Simulation summary

Formula; Method; Energy relative to the starting structure [eV]
Si: the Si(001) surface with 1 As, 1 P, 1 Si and 2 H added, structure f28d24; PBEsol; -0.17